Simulation summary

formula, space group, system, method, remark, result
Cr3W3Os2S8, P1, -, PBEsol, -, formation energy from the elements -0.38 eV per atom
Pt₂Rh₅, "I4/mmm, no. 139", -, PBEsol, -, electronic density of states near the Fermi level (within about 0.2 eV) 1.448 states/eV per atom; G_VRH 140.5 GPa; aggregate Young's modulus Y (VRH) 363.5 GPa; C11 523.3 GPa; C12 146.4 GPa; C13 216.8 GPa
In₂S₂Se, "R3̄m, no. 166", "ultrathin sheet, 2 layers", HSE06+D3, "doubtful: the cells may differ in a second way, such as a distortion that only some of them made, so their differences needn't come from the stated change", calculated smallest direct gap 2.022 eV; hole effective mass (harmonic mean over directions) 0.481 m_0
Cd5S2Te3, Imm2, "(100) surface, 6.6 Å film", GAM, -, ionization potential 5.46 eV
La₆P₅S, "C2/m, no. 12", "(010) surface, 6.3 Å film", r²SCAN, -, electronic density of states near the Fermi level (within about 0.2 eV) 0.410 states/eV per atom
Au₃Sc₄Ge, "R3̄m, no. 166", "(101̄0) surface, 4.1 Å film", PBEsol, -, surface formation energy 1.36 J m-2
AlMnB, "C2/m, no. 12", "(010) surface, 8.7 Å film", LDA, doubtful: it includes the strain energy of another functional's geometry, surface formation energy 2.96 J m-2
GaSn2Bi, I-42d, "(110) surface, 9.1 Å film", PBEsol, -, mean nearest-neighbor separation 2.721 Å; vertical distance between the film's topmost and bottommost nuclei 7.810 Å; smallest interatomic separation 2.618 Å
Sc5PtNi4, P4/mmm, "(101) surface, 9.3 Å film", r²SCAN, -, surface formation energy 1.92 J m-2
half-Heusler MgLiN, -, -, LDA, -, volume per atom 9.8 Å³ per atom
V₃Mn₂O₈, "C2/m, no. 12", "substitutional bismuth on the manganese site, 1 in 4", PBEsol, -, electronic density of states near the Fermi level (within about 0.4 eV) 0.501 states/eV per atom; degree of spin polarisation around EF 58.74 %; net spin magnetization integrated over the cell 19.87 Bohr magnetons; largest single-site spin moment (m_max) 4.064 Bohr magnetons
Au₃Zr₂Mg, "P4/mmm, no. 123", "(101) surface, 11.9 Å film", vdW-DF3-opt2, doubtful: it includes the strain energy of another functional's geometry, surface formation energy 1.69 J m-2